Computed values

Crystal & System & Theory & Remark & Result \\
\hline
an O vacancy near the interface of amorphous Al2O3 on bixbyite In2O3(001) & 1.9 Å into the amorphous Al2O3 from interface 2, total charge 0, reaction: the O vacancy + H2 → 2 H on its cations & RPBE & one path at one site in one model; may include a change elsewhere in the stack; not checked against measurements & FS energy referenced to the separated reactants, neutral site and gas-phase H2 0.04 eV \\
gaseous Pt(CO)2(CNMe)⁺ & doublet, cation of: dicarbonyl(methyl isocyanide)platinum & ωB97X-D3(BJ) & - & Hirshfeld partial charge on platinum 0.36 e; least positive Hirshfeld partial charge among the CO ligands 0.15 e; most positive Hirshfeld fragment charge of any coordinated CO 0.16 e; Hirshfeld charge on the methyl isocyanide ligand 0.33 e; Hirshfeld Nα − Nβ for the Pt atom 0.71; lowest integrated Hirshfeld spin density on a single carbonyl ligand 0.10 \\
bare (110)-oriented molybdenum surface & C atom (bonded to O and Co, and to 3 Mo of the surface; one of 2 alike) of intact adsorbed CoCp(CO)2, coverage 0.89 per nm² & RPBE ΔSCF on r2SCAN+rVV10 geometries & its lab check passed, but had no case like this & C 1s core-electron binding energy (CEBE) from EF on a scale anchored to one measured line 284.69 eV \\
SiMe3(NMe2) adsorbed on Ru(0001), with a quarter layer of O in hcp hollows (2×2) & coverage 0.99 per nm², intact & vdW-DF2 & not checked against measurements & electronic adsorption energy ΔE_ads, exothermic negative -0.75 eV \\